ZnAlAsS (R3m) | r²SCAN | bulk elastic modulus: 74 GPa
Sc6MgNi2 intermetallic (Immm) | r²SCAN | bulk elastic modulus: 68 GPa
niobium molybdenum gallium carbide (NbMoGaC) (P63mc) | r²SCAN | bulk elastic modulus: 192 GPa
W2AlB2 (Cmmm) | r²SCAN | bulk elastic modulus: 274 GPa
Na2K4TeO6 (P21/c) | r²SCAN+rVV10 | bulk elastic modulus: 58 GPa
silver beryllium tin sulfide (Ag2BeSnS4) (I-42m) | r²SCAN+rVV10 | bulk elastic modulus: 70 GPa
Li3CaGa2 (C2/m) | PBEsol | bulk elastic modulus: 32 GPa
holmium gallium oxide (HoGaO3) (Pnma) | r²SCAN | bulk elastic modulus: 206 GPa
strontium magnesium antimonide (Sr3Mg2Sb4) (C2/m) | r²SCAN+rVV10 | bulk elastic modulus: 39 GPa
strontium cerium oxide (SrCeO3) (Pnma) | r²SCAN | bulk elastic modulus: 123 GPa [measured: bulk modulus 110 GPa (GdFeO3-type perovskite, isothermal, from high-pressure compression)]
Y3ThBi4 intermetallic (Cmmm) | r²SCAN+rVV10 | bulk elastic modulus: 65 GPa
zinc indium oxide (ZnIn5O8) (F-43m) | r²SCAN | bulk elastic modulus: 150 GPa
lithium magnesium iron oxide (LiMgFeO3) (Imm2) | r²SCAN+U | bulk elastic modulus: 155 GPa
AgGe2Te3 (Immm) | r²SCAN+rVV10 | bulk elastic modulus: 61 GPa
calcium titanium oxide (CaTi4O9) (P4/n) | r²SCAN | bulk elastic modulus: 41 GPa
CdBaAsF (P4/nmm) | r²SCAN+rVV10 | bulk elastic modulus: 53 GPa
Ag2HgSiS4 (I-42m) | r²SCAN | bulk elastic modulus: 63 GPa
γ''-Ni3Nb | r²SCAN | bulk elastic modulus: 230 GPa
Cd2SiS4 (I-4) | r²SCAN+rVV10 | bulk elastic modulus: 42 GPa
titanium nickel arsenide (Ti4Ni2As3) (P21/m) | r²SCAN+rVV10 | bulk elastic modulus: 168 GPa
titanium indium nitride (Ti3InN) (Pm-3m) | r²SCAN+rVV10 | bulk elastic modulus: 156 GPa
Zr3SnO8 (P1) | r²SCAN | bulk elastic modulus: 201 GPa
BaPt5Ge2 (Immm) | r²SCAN | bulk elastic modulus: 144 GPa
Ta2Te4O13 (Pc) | r²SCAN | bulk elastic modulus: 57 GPa